Calculations on Rb3(O2)2F (space group Immm) with r2SCAN yield an elongation of the equilibrium shape of 1.064, a flatness of the equilibrium shape of 1.07, a mean surface energy of the equilibrium shape of 0.14 J/m² and a formation energy of a 5 nm particle of -1.366 eV per atom.
With r2SCAN, we obtain for Zr7Ir2Te2 (space group Imm2, #44) an elongation of the equilibrium shape of 1.38, a flatness of the equilibrium shape of 1.11, a share of the equilibrium shape on its main form of face of 31.6 %, a mean surface energy of the equilibrium shape of 1.26 J/m², a formation energy of a 5 nm particle of -0.560 eV per atom and a sphericity of the equilibrium shape of 0.92.
Calculations on Ba3Ir2Zn7 (space group I4/mmm, #139) with r2SCAN yield an elongation of the equilibrium shape of 1, a flatness of the equilibrium shape of 1.88, a share of the equilibrium shape on its main form of face of 48 %, a mean surface energy of the equilibrium shape of 0.60 J/m², a formation energy of a 5 nm particle of -0.172 eV per atom and a sphericity of the equilibrium shape of 0.84.
Calculations on Hf3AlO (space group Cmcm, #63) with r2SCAN yield an elongation of the equilibrium shape of 1.07, a flatness of the equilibrium shape of 1.13, a share of the equilibrium shape on its main form of face of 29 %, a mean surface energy of the equilibrium shape of 1.839 J/m², a formation energy of a 5 nm particle of -1.069 eV per atom and a sphericity of the equilibrium shape of 0.94.
Calculations on TiMnGe (space group P-62m, #189) with r2SCAN yield an elongation of the equilibrium shape of 1, a flatness of the equilibrium shape of 1.08, a mean surface energy of the equilibrium shape of 1.77 J/m², a formation energy of a 5 nm particle of -0.369 eV per atom and a sphericity of the equilibrium shape of 0.95.
With r2SCAN+rVV10, we obtain for Rh7Bi4S4 (space group C2/m, #12) an elongation of the equilibrium shape of 1.07, a flatness of the equilibrium shape of 1.394, a share of the equilibrium shape on its main form of face of 19 %, a mean surface energy of the equilibrium shape of 0.95 J/m², a formation energy of a 5 nm particle of -0.262 eV per atom and a sphericity of the equilibrium shape of 0.93.
Calculations on La3Ta2N6 (space group I4/mmm, #139) with r2SCAN yield an elongation of the equilibrium shape of 1, a flatness of the equilibrium shape of 1.16, a share of the equilibrium shape on its main form of face of 33 %, a mean surface energy of the equilibrium shape of 1.324 J/m², a formation energy of a 5 nm particle of -1.479 eV per atom and a sphericity of the equilibrium shape of 0.92.
Calculations on CaRhSi3 (space group I4mm, #107) with r2SCAN yield an elongation of the equilibrium shape of 1.19, a flatness of the equilibrium shape of 1, a share of the equilibrium shape on its main form of face of 34.2 %, a mean surface energy of the equilibrium shape of 1.15 J/m², a formation energy of a 5 nm particle of -0.486 eV per atom and a sphericity of the equilibrium shape of 0.95.
Calculations on Pd2Cu2H (space group P4/mmm, #123) with r2SCAN (remark: with most of the surface rearranged) yield an elongation of the equilibrium shape of 1.06, a flatness of the equilibrium shape of 1, a share of the equilibrium shape on its main form of face of 46 %, a mean surface energy of the equilibrium shape of 1.35 J/m², a formation energy of a 5 nm particle of 0.027 eV per atom and a sphericity of the equilibrium shape of 0.95.
Calculations on ZrFe3Co3Ga6 (space group P-1, #2) with r2SCAN yield an elongation of the equilibrium shape of 1.01, a flatness of the equilibrium shape of 1.03, a mean surface energy of the equilibrium shape of 1.75 J/m², a formation energy of a 5 nm particle of -0.096 eV per atom and a sphericity of the equilibrium shape of 0.95.
With r2SCAN+rVV10, we obtain for Ba4OF6 (space group P42/nmc, #137) an elongation of the equilibrium shape of 1, a flatness of the equilibrium shape of 1.01, a mean surface energy of the equilibrium shape of 0.46 J/m², a formation energy of a 5 nm particle of -3.850 eV per atom and a sphericity of the equilibrium shape of 0.88.
With r2SCAN, we obtain for PbOs2O6 (space group P-31m, #162) an elongation of the equilibrium shape of 1, a flatness of the equilibrium shape of 2.21, a mean surface energy of the equilibrium shape of 0.66 J/m², a formation energy of a 5 nm particle of -1.082 eV per atom, a sphericity of the equilibrium shape of 0.84 and a share of the equilibrium shape on {0001} of 35.2 %.
Calculations on AlPO4 (space group I-4, #82) with r2SCAN yield an elongation of the equilibrium shape of 1.17, a flatness of the equilibrium shape of 1, a share of the equilibrium shape on its main form of face of 34 %, a mean surface energy of the equilibrium shape of 1.30 J/m², a formation energy of a 5 nm particle of -2.694 eV per atom and a sphericity of the equilibrium shape of 0.943.
With r2SCAN, we obtain for Zr3Ta2C5 (space group R-3m) an elongation of the equilibrium shape of 1, a flatness of the equilibrium shape of 1, a share of the equilibrium shape on its main form of face of 100 %, a mean surface energy of the equilibrium shape of 1.631 J/m², a formation energy of a 5 nm particle of -0.732 eV per atom and a sphericity of the equilibrium shape of 0.81.
Calculations on Nb2InC MAX phase (space group P63/mmc) with r2SCAN yield an elongation of the equilibrium shape of 1.1, a flatness of the equilibrium shape of 1, a share of the equilibrium shape on its main form of face of 43 %, a mean surface energy of the equilibrium shape of 1.94 J/m², a formation energy of a 5 nm particle of -0.277 eV per atom and a sphericity of the equilibrium shape of 0.93.
Calculations on La2NiBi (space group Pnma, #62) with r2SCAN yield an elongation of the equilibrium shape of 1.16, a flatness of the equilibrium shape of 1.05, a share of the equilibrium shape on its main form of face of 26 %, a mean surface energy of the equilibrium shape of 0.83 J/m², a formation energy of a 5 nm particle of -0.603 eV per atom and a sphericity of the equilibrium shape of 0.95.
With r2SCAN+rVV10, we obtain for Al8As7N (space group F-43m, #216) an elongation of the equilibrium shape of 1, a flatness of the equilibrium shape of 1, a share of the equilibrium shape on its main form of face of 99 %, a mean surface energy of the equilibrium shape of 0.823 J/m², a formation energy of a 5 nm particle of -0.438 eV per atom and a sphericity of the equilibrium shape of 0.91.
Calculations on TiCr3Ge2C2 (space group P3m1, #156) with r2SCAN yield an elongation of the equilibrium shape of 1.19, a flatness of the equilibrium shape of 1, a share of the equilibrium shape on its main form of face of 34 %, a mean surface energy of the equilibrium shape of 1.85 J/m², a formation energy of a 5 nm particle of -0.073 eV per atom and a sphericity of the equilibrium shape of 0.93.
Calculations on Ge4AsTe5 (space group Immm, #71) with r2SCAN+rVV10 yield an elongation of the equilibrium shape of 1.04, a flatness of the equilibrium shape of 1.086, a share of the equilibrium shape on its main form of face of 41 %, a mean surface energy of the equilibrium shape of 0.34 J/m², a formation energy of a 5 nm particle of 0.098 eV per atom and a sphericity of the equilibrium shape of 0.95.
With r2SCAN+rVV10, we obtain for Zn5SeS4 (space group I-4m2, #119) an elongation of the equilibrium shape of 1, a flatness of the equilibrium shape of 1.01, a share of the equilibrium shape on its main form of face of 66 %, a mean surface energy of the equilibrium shape of 0.65 J/m², a formation energy of a 5 nm particle of -0.831 eV per atom and a sphericity of the equilibrium shape of 0.906.
Calculations on ZnC2O4 (space group P21/c, #14) with r2SCAN+rVV10 yield an elongation of the equilibrium shape of 2.941, a flatness of the equilibrium shape of 1.05, a share of the equilibrium shape on its main form of face of 45 %, a mean surface energy of the equilibrium shape of 0.51 J/m², a formation energy of a 5 nm particle of -1.322 eV per atom and a sphericity of the equilibrium shape of 0.77.
With r2SCAN+rVV10, we obtain for Sc7SbS5 (space group Cmcm, #63) an elongation of the equilibrium shape of 1.26, a flatness of the equilibrium shape of 1.056, a share of the equilibrium shape on its main form of face of 55 %, a mean surface energy of the equilibrium shape of 1.03 J/m², a formation energy of a 5 nm particle of -1.693 eV per atom and a sphericity of the equilibrium shape of 0.87.
Calculations on Ba3SeO6 (space group R-3, #148) with r2SCAN yield an elongation of the equilibrium shape of 1.13, a flatness of the equilibrium shape of 1, a share of the equilibrium shape on its main form of face of 44 %, a mean surface energy of the equilibrium shape of 0.67 J/m², a formation energy of a 5 nm particle of -2.143 eV per atom and a sphericity of the equilibrium shape of 0.95.
Calculations on CaLaN4 (space group C2, #5) with r2SCAN+rVV10 yield an elongation of the equilibrium shape of 1, a flatness of the equilibrium shape of 1.04, a share of the equilibrium shape on its main form of face of 55 %, a mean surface energy of the equilibrium shape of 0.884 J/m², a formation energy of a 5 nm particle of -0.790 eV per atom and a sphericity of the equilibrium shape of 0.86.